compound; theory; remark; result
amorphous Ga0.9Ti0.1O1.55 on InAlAs2; r2SCAN with hybrid band edges; "a learned potential made the glass; this method failed its lab check"; "conduction band step from InAlAs2 to Ga0.9Ti0.1O1.55 0.119 eV; valence band step from Ga0.9Ti0.1O1.55 to InAlAs2 3.359 eV"
perovskite CaSnO3(001) covered by Nb(110); r2SCAN+rVV10; this method failed a lab check: work of separation; work of separation (WoS) 3.86 J m-2
P63/mmc Pr(0001) on Fm-3m CeO2(111); r2SCAN+rVV10 with HSE06 band edges; "this method failed a lab check: a barrier's change between two metals on one substrate; 4f levels left out"; "electron barrier height 0.71 eV; hole barrier height 2.77 eV"
TaN-terminated Ta2N(10−11) (ε-Fe2N type)/Pt(111) interface; r2SCAN+rVV10; -; interfacial distance 1.93 Å
CoSi deposited on AlAs(001); r2SCAN; -; interfacial energy 1.87 J m-2
amorphous ZrO2–crystalline CdMo interface, with 7 interfacial O atoms per nm²; r2SCAN; "a learned potential made the glass; this method failed its lab check"; WF_eff 4.424 eV
Nb3Rh on In2AsP(110); r2SCAN with HSE06 band edges; this method failed its lab check; "electron barrier height 0.02 eV; hole barrier height 0.73 eV"
ZnCN2(110) covered by CuAl(11-2); r2SCAN+rVV10; -; "d_min (film–substrate) 1.96 Å; interfacial dipole energy -0.01 eV"
ZnGa2O4(001) (spinel type)/Pd(111) interface; r2SCAN+rVV10; this method failed a lab check: a work of adhesion's change between two substrates; "interfacial cleavage energy 1.39 J m-2; effective work of adhesion min(W_sep, 2γ_metal) 1.39 J m-2; wetting angle θ 105 degrees"
amorphous HfO2–largely disordered Al3Zr interface, with 7 interfacial O atoms per nm²; r2SCAN; a learned potential made the glass; Φ_m,vac (separated metal slab) 3.972 eV
TaRuSb(110) covered by Sr2Nb5O9(001); r2SCAN+rVV10; -; "d_min (film–substrate) 2.00 Å; interfacial dipole energy -3.37 eV"
TiAl(101) on Si3N4(0001) (β-silicon nitride structure); r2SCAN+rVV10 with HSE06 band edges; -; electron barrier height 3.57 eV
AlInP2(100) [zincblende (110)] covered by CrCl3(0001); r2SCAN+rVV10; -; "work of separation (WoS) 0.21 J m-2; d_min (film–substrate) 3.56 Å; interfacial dipole energy -0.04 eV"
Nb5Si3 on Ge(111); r2SCAN with HSE06 band edges; -; "electron barrier height 0.61 eV; hole barrier height 0.05 eV"
ZnF2(110) (rutile type)/TiN(001) interface; r2SCAN+rVV10; this method failed a lab check: a work of adhesion's change between two substrates; "interfacial cleavage energy 0.98 J m-2; effective work of adhesion min(W_sep, 2γ_metal) 0.98 J m-2; wetting angle θ 117 degrees"
Ti2Pd deposited on ZnO(0001); r2SCAN; -; interfacial energy -3.95 J m-2
cubic ZnS(110) covered by Y2C(10-14); r2SCAN+rVV10; this method failed a lab check: work of separation; work of separation (WoS) 1.42 J m-2
hexagonal CdSe(10-10)/AgYTe2(101); r2SCAN+rVV10 with HSE06 band edges; -; "valence band step from AgYTe2 to CdSe -0.92 eV; conduction band step from AgYTe2 to CdSe -0.90 eV"
I4/mmm La2BiO2(103) on I-42d CuAlTe2(110); r2SCAN+rVV10; -; "d_min (film–substrate) 1.76 Å; interfacial dipole energy -1.79 eV"
P63/mmc Ti2AlN(0001) on Pm-3m HfRu(111); r2SCAN+rVV10; -; "work of separation (WoS) 4.85 J m-2; d_min (film–substrate) 2.34 Å; work function of Ti2AlN minus that of HfRu 0.69 eV"
Zn0.75Cd0.25S0.75Se0.25–Mg0.5Zn0.5Se heterointerface grown on ZnSe(001); HSE06 with spin–orbit coupling; -; "conduction band step from Zn0.75Cd0.25S0.75Se0.25 to Mg0.5Zn0.5Se 0.401 eV; valence band step from Mg0.5Zn0.5Se to Zn0.75Cd0.25S0.75Se0.25 -0.047 eV; calculated band gap of Zn0.75Cd0.25S0.75Se0.25 2.512 eV; calculated band gap of Mg0.5Zn0.5Se 2.867 eV"
Pnnm FeSe2(010) on Ama2 Sr2SnS4(010); r2SCAN+rVV10; -; "work of separation (WoS) 0.54 J m-2; d_min (film–substrate) 2.35 Å; interfacial dipole energy 1.47 eV"
HfSiO4(101) (zircon type)/Ni(001) interface; r2SCAN+rVV10; this method failed a lab check: a work of adhesion's change between two substrates; "interfacial cleavage energy 1.57 J m-2; effective work of adhesion min(W_sep, 2γ_metal) 1.57 J m-2; wetting angle θ 117 degrees"
LaOs2 on 6H-SiC(0001); r2SCAN with HSE06 band edges; this method failed its lab check; "electron barrier height 0.40 eV; hole barrier height 2.51 eV"
YScO3(100)/CuAlSe2(110); r2SCAN+rVV10 with HSE06 band edges; -; "valence band step from CuAlSe2 to YScO3 -2.66 eV; conduction band step from CuAlSe2 to YScO3 1.34 eV"
amorphous Ga0.9La0.1O1.5/GaN stack; dielectric-dependent PBE0; a learned potential made the glass; calculated insulator band gap 4.921 eV
Pm-3m BaMoO3(100) on F-43m SiC(110); r2SCAN+rVV10; this method failed a lab check: work of separation; work of separation (WoS) 2.21 J m-2
MgF2(101)/Sr3P2O8(0001); r2SCAN+rVV10 with HSE06 band edges; -; "valence band step from Sr3P2O8 to MgF2 -4.68 eV; conduction band step from Sr3P2O8 to MgF2 -2.59 eV"
YB12(110)/SiC(110) (F-43m) stack; r2SCAN+rVV10 with HSE06 band edges; this method failed a lab check: a barrier's change between two metals on one substrate; "electron barrier height 0.24 eV; hole barrier height 1.98 eV"
ZrSi2 deposited on Si(001), with Au segregation; r2SCAN; -; interfacial energy 0.92 J m-2
Ru7B3(10-10) covered by Hf3Al3C5(0001); r2SCAN+rVV10; -; "work of separation (WoS) 4.05 J m-2; d_min (film–substrate) 2.28 Å; work function of Hf3Al3C5 minus that of Ru7B3 -1.65 eV"
ZnSnP2(100)/cubic CdS(100), coincidence cell 2; HSE06; not checked against measurements; "valence band step from CdS to ZnSnP2 0.73 eV; conduction band step from CdS to ZnSnP2 0.34 eV"